Simulation summary

Calculations on C15H18N2O3 (P-1) with r²SCAN+rVV10 yield a nearest-neighbour bond length d(H–N) of 1.04 Å, a nearest-neighbour bond length d(C–H) of 1.08 Å, a nearest-neighbour bond length d(C–O) of 1.23 Å, a nearest-neighbour bond length d(O–N) of 1.27 Å, a nearest-neighbour bond length d(C–N) of 1.32 Å and a C–C nearest-neighbor distance of 1.38 Å. Calculations on ZnCoZr$_{2}$ (Amm2) with r2SCAN meta-GGA yield a V/N of 18 Å³ per atom.